Calculated properties

| compound | case | functional | Pt–Zr NN distance [Å] |
|---|---|---|---|
| Pt in place of one Si atom 0.4 Å below the Si-terminated ZrSi2(021) surface | axes c < a < b, Pt relaxes off the site | rev-vdW-DF2 | 2.92 |